DFT results

pristine TiN(100), H2O adsorbed on a full inhibitor layer of butanal (bound by butanal → C4H7O* + ½ H2; 5.6 per nm²), simulation cell cross-section 1.78 nm² by r2SCAN+rVV10 (remark: includes a rearrangement of the surface) -> change in the surface-normal dipole moment per cell on adsorption, positive if its positive end is on the vacuum side -0.01 e Å, adsorption-induced work function change 0.01 eV, zero-point energy correction to the adsorption energy 0.11 eV, harmonic entropy change of adsorption, ΔS$_{ads}$(250 °C, 1 bar) -162 J/(mol K)
a-HfO$_2$ with a surface OH coverage of 6.7 per nm², tris(acetylacetonato)ruthenium adsorbed, simulation cell cross-section 2.39 nm² by r2SCAN+rVV10 (remark: one patch of a glass that a learned potential made) -> change in the surface-normal dipole moment per cell on adsorption, positive if its positive end is on the vacuum side 0.40 e Å, zero-point energy correction to the adsorption energy 0.04 eV, harmonic entropy change of adsorption, ΔS$_{ads}$(250 °C, 1 bar) -251 J/(mol K)